Simulation summary

According to r2SCAN+rVV10, the Wulff shape of non-polar orthorhombic (Pbcn) ZrO2 (with water at a chemical potential of -1.5 eV from a free molecule's energy at 0 K, built from the faces (001), (010), (011), (100), (101), (110), (111)) (remark: not checked against measurements; the Pbcn crystal isn't quite a minimum) has an area share of the (110) faces of 32 %, an area share of the (111) faces of 47 %, an area share of the (010) faces of 0.0 %, an area share of the (100) faces of 3 %, an area share of the (001) faces of 9 % and an area share of the (101) faces of 8 %. According to r2SCAN+rVV10, the Wulff shape of rutile (P42/mnm) TiO2 (bare, built from the faces (001), (100), (101), (110)) (remark: not checked against measurements) has an area share of the (110) faces of 62 %, an area share of the (101) faces of 32 %, an area share of the (100) faces of 6 % and an area share of the (001) faces of 0.0 %.